DFT results

B1 HfC, -1.5% biaxial strain parallel to (110) by MACE-MPA-0 (machine-learned potential) (remark: without LO-TO splitting) -> highest phonon wavenumber at q = 0 (without LO–TO splitting) 432 cm-1